Computed values

We ran r2SCAN+rVV10 on Ga2Al4O8(O2) (Pnnm) and found that its E_f is -2.65 eV atom⁻¹.
When CdBeSe2 (Pna21) is calculated with r2SCAN+rVV10, the D_calc is 5.27 g/cm^3, the formation energy with respect to competing phases is 20 meV per atom and the E_coh per atom is 3.46 eV atom⁻¹.
When Zr3N (R-3c, No. 167) is calculated with r2SCAN, the D_calc is 6.55 g/cm^3, the formation energy with respect to competing phases is 13 meV per atom, the E_coh per atom is 6.49 eV atom⁻¹ and the total DOS at the Fermi energy is 0.78 per eV per atom.
We ran r2SCAN on a (103)-oriented surface of TmFe2B2 (I4/mmm, No. 139) and found that its specific surface energy is 2.22 J/m2.